Task: estimate the HSE06 result for Nb on Hf's site in a stack of amorphous HfO2 between TiN(001) electrodes with 5.2 more O per nm² (2.6 Å from the electrode's outer plane at interface 1, at a site bonded to 1 N + 7 O, 8.6×10¹³ per cm²) (remark: one site in one model).
Answer: ΔN_Bader of the electrode due to the defect (positive for electrons gained) 0.33 and QTAIM atomic charge of Nb 2.89 e

Q: What does r2SCAN give for Cl-substituted O site in an a-ZrO2 stack with TiN(001) electrodes on both sides and 5.2 more O per square nanometre (2.1 Å from the electrode's outer plane at interface 1, at a site bonded to 1 Ti + 2 Zr, 8.6×10¹³ per cm²) (remark: one site in one model)?
A: The ΔN_Bader of the electrode due to the defect (positive for electrons gained) is 0.28, the length of the shortest bond formed by the Cl atom, with Ti is 2.350 Å and the QTAIM atomic charge of Cl is -0.68 e.

Task: estimate the PBEsol result for H on O's site in a stack of amorphous Ta2O5 between TiN(001) electrodes with 5.2 more O per nm² (2.3 Å from the electrode's outer plane at interface 1, at a site bonded to 1 Ta + 1 Ti, 8.6×10¹³ per cm²) (remark: one site in one model; the defect moves or rebonds away from this site).
Answer: ΔN_Bader of the electrode due to the defect (positive for electrons gained) 1.07 and QTAIM atomic charge of H 0.58 e

Task: estimate the r2SCAN result for interstitial H in an amorphous HfO2/amorphous SiO2 stack between TiN(001) electrodes with 1.7 extra O per nm² (4.0 Å from the electrode's outer plane at interface 1 (with the amorphous HfO2), in the amorphous HfO2, 8.6×10¹³ per cm²) (remark: one site in one model).
Answer: ΔN_Bader of the electrode due to the defect (positive for electrons gained) -0.44, QTAIM atomic charge of H -0.52 e and length of the shortest bond formed by the H atom, with Hf 1.860 Å